surface reaction PFO_ads → PO_ads + F_ads on single-crystal Rh(211) / RPBE//rev-vdW-DF2 (remark: not checked against measurements) / reaction energy with each species adsorbed separately -0.39 eV
Si(001)-(2×1), bare except at the reaction site, reaction SiCl2* → SiCl* + Cl* (decomposition of an adsorbed fragment; the group's Cl moves to a surface Si atom that is two bonds from its site) bridging the two atoms of one dimer (Si and Si), in-plane supercell area 2.36 nm² / HSE06-D3(BJ)//r2SCAN+rVV10 (remark: not checked against measurements; a state with two lone dangling bonds may have a lower, spin-polarized form) / ΔrE 0.01 eV
the reaction AlH3I* → AlH3* + I* on Al-terminated Al3Ti(110) / optB88-vdW//rev-vdW-DF2 (remark: this method puts whole depositions too far uphill) / reaction energy with each species adsorbed separately -0.02 eV
Ti(NH2)Br2(a) → TiBr2(a) + NH2(a), TiN(100), N/Ti termination / RPBE//rev-vdW-DF2 (remark: this method puts whole depositions too far uphill) / reaction energy with each species adsorbed separately 1.05 eV
surface reaction CH3N(CH2)NH2_ads → CH2N(CH2)NH2_ads + H_ads on single-crystal Cu(111) / rev-vdW-DF2 (remark: not checked against measurements) / reaction energy with each species adsorbed separately 0.47 eV
AlH(CH3)2Cl* → AlH(CH3)2* + Cl* on the Al-terminated RuAl(100) surface / RPBE//rev-vdW-DF2 (remark: this method puts whole depositions too far uphill) / reaction energy with each species adsorbed separately -0.19 eV
reaction Mo(CH2CHCH2)(Cp)* → Mo(CH2CHCH2)* + (Cp)* on Mo(111) / r2SCAN+rVV10//rev-vdW-DF2 (remark: this method puts whole depositions too far uphill) / reaction energy with each species adsorbed separately -0.32 eV
reaction Rh(CH3CH(CH2)CH3)* → Rh* + CH3CH(CH2)CH3* on Al/Rh-terminated RhAl(110) / r2SCAN+rVV10//rev-vdW-DF2 (remark: this method puts whole depositions too far uphill) / reaction energy with each species adsorbed separately 0.51 eV
unpassivated ZrN(100) surface, etch step NF3(g) → 3 F (each on 1 Zr) + N (on 1 N and 2 Zr) (NF3 breaking its N-F bond), 1.36 nm² slab cell / RPBE//r2SCAN+rVV10 (remark: not checked against measurements) / ΔE_rxn (separated reactants → product) -11.26 eV
dissociation of adsorbed MoOBr4 into MoOBr3* and Br* on Si-terminated t-MoSi2(112) (tetragonal) / optB88-vdW//rev-vdW-DF2 (remark: this method puts whole depositions too far uphill; the surface itself rearranges) / reaction energy with each species adsorbed separately -1.32 eV
CHC(C)O* + O* → CC(C)O* + OH* on Ru(10-15) / rev-vdW-DF2 (remark: not checked against measurements) / reaction energy with each species adsorbed separately 0.41 eV
transfer of one hydrogen atom from adsorbed MoO(NH2)(OH) to the Mo/N-terminated β-Mo2N(001) surface to leave adsorbed MoO2(NH2) / r2SCAN+rVV10//rev-vdW-DF2 (remark: this method puts whole depositions too far uphill) / reaction energy with each species adsorbed separately -0.52 eV
reaction Ir(cyclo[CCH2CH2CHCHCH2CH2CH])(EtCp)* → Ir(EtCp)* + cyclo[CCH2CH2CHCHCH2CH2CH]* on Ir(111) / optB88-vdW//rev-vdW-DF2 (remark: this method puts whole depositions too far uphill) / reaction energy with each species adsorbed separately 0.03 eV
amorphous Al2O3 surface bearing 7.2 OH groups per nm², reaction [C6H13S]* + MoO2Cl2 → Cl* + [C6H13S]MoO2Cl at a full inhibitor layer of hexanethiol (bound by HexSH + OH* → C6H13S* + H2O; 4.5 per nm²), in-plane cell area 1.11 nm² / r2SCAN+rVV10 (remark: not checked against measurements; one patch of a glass that a learned potential made; the separated products may be too high; the slab has a lower form) / energy of the separated products relative to the separated reactants 0.17 eV
CHC(a) → CH(a) + C(a) on the platinum (111) surface / optB88-vdW//rev-vdW-DF2 (remark: not checked against measurements) / reaction energy with each species adsorbed separately -0.84 eV
reaction Ti(N(CH3)2)3(Cp)* + H* → Ti(N(CH3)2)3* + CpH* on Al-terminated γ-TiAl(110) / r2SCAN+rVV10//rev-vdW-DF2 (remark: this method puts whole depositions too far uphill; the slab's lower magnetic state isn't used) / reaction energy with each species adsorbed separately -0.37 eV